First-principles data

[DFT-r2SCAN] orthorhombic NbO3Sr, (100) face: work function Φ = 2.77 eV
[DFT-r2SCAN] orthorhombic Ca2SrZn4 [Immm, No. 71], (112) face: work function Φ = 3.07 eV
[DFT-r2SCAN] MnCuSb2 [P-3m1], (10-10) surface: work function Φ = 4.59 eV
[DFT-r2SCAN] orthorhombic Ni2Tc [Immm, No. 71], (001) face, ISPIN = 1: work function Φ = 5.10 eV
[DFT-r2SCAN] Ca3ZnO [Imma], (001) surface: work function Φ = 2.63 eV
[DFT-r2SCAN] orthorhombic Ni2P3V [Pmc21, No. 26], (120) face, ISPIN = 1: work function Φ = 4.97 eV
[r²SCAN+rVV10] cubic BiOSc3 [Pm-3m, No. 221], (111) face: work function Φ = 3.76 eV
[DFT-r2SCAN] tetragonal AcRh2Sn2 [P4/nmm, No. 129], (201) face: work function Φ = 3.65 eV
[DFT-r2SCAN] Ca9Bi3N2 [P-3m1], (01-12) surface: work function Φ = 2.85 eV
[DFT-r2SCAN] Zr9Re4P [P63/mmc], (11-20) surface: work function Φ = 3.19 eV
[DFT-PBEsol] tetragonal GeZr2 [I4/mcm, No. 140], (112) face: work function Φ = 3.56 eV
[DFT-r2SCAN] tetragonal Dy2InPd2 [P4/mbm, No. 127], (210) face: work function Φ = 3.99 eV
[DFT-r2SCAN] B2 FeRh [Pm-3m], (211) surface: work function Φ = 4.28 eV
[DFT-r2SCAN] orthorhombic NbSiZr [Pnma, No. 62], (101) face: work function Φ = 3.83 eV
[DFT-r2SCAN] NiAs-type IrSb, (11-20) face: work function Φ = 4.97 eV
[DFT-r2SCAN] orthorhombic C2Hf3O [Immm, No. 71], (010) face: work function Φ = 2.47 eV
[DFT-r2SCAN] rhombohedral CuRh3 [R-3m, No. 166], (10-14) face: work function Φ = 5.06 eV
[DFT-r2SCAN] orthorhombic AuLaLi2 [Pmmn, No. 59], (011) face: work function Φ = 2.61 eV
[DFT-r2SCAN] tetragonal Fe2Pt [I4/mmm, No. 139], (103) face: work function Φ = 4.77 eV
[DFT-r2SCAN] tetragonal LaRu2Si2 [I4/mmm, No. 139], (001) face: work function Φ = 2.00 eV
[DFT-r2SCAN] rhombohedral Hf3O [R-3c, No. 167], (01-12) face: work function Φ = 3.75 eV
[DFT-r2SCAN] orthorhombic CdIn5Mg2 [Pbam, No. 55], (041) face: work function Φ = 3.88 eV
[r²SCAN+rVV10] tetragonal HfSb2 (hafnium diantimonide) [P4/nmm, No. 129], (110) face: work function Φ = 4.58 eV
[DFT-r2SCAN] tetragonal PdPt8 [I4/mmm, No. 139], (301) face: work function Φ = 5.66 eV
[DFT-r2SCAN] Mg2Pt2Ga [C2/c], (111) surface: work function Φ = 3.63 eV
[DFT-r2SCAN] tetragonal Rh6SnW [P4/mmm, No. 123], (112) face: work function Φ = 4.84 eV
[DFT-r2SCAN] orthorhombic CSi2V4 [Pbam, No. 55], (111) face: work function Φ = 3.88 eV
[DFT-r2SCAN] orthorhombic Co4MnTh [Cmmm, No. 65], (100) face: work function Φ = 3.77 eV
[DFT-r2SCAN] rhombohedral LaN2Sr2 [R-3m, No. 166], (01-18) face: work function Φ = 2.24 eV
[DFT-r2SCAN] β-Nb2N [P-31m], (20-21) surface: work function Φ = 3.39 eV
[DFT-r2SCAN] L12 Pd3Ti, (111) face: work function Φ = 4.96 eV
[r²SCAN+rVV10] monoclinic S7Tb5 [C2/m, No. 12], (101) face: work function Φ = 3.95 eV